Crystal & Symmetry & Theory & Product of resistivity and electron mean free path along the least favourable axis [×10⁻¹⁶ Ω m²] \\
\hline
tetragonal MgRu2P2 & I4/mmm, no. 139 & r2SCAN & 16.7 \\
hexagonal Pd6GeSb2 & P-62m, no. 189 & r2SCAN & 16.6 \\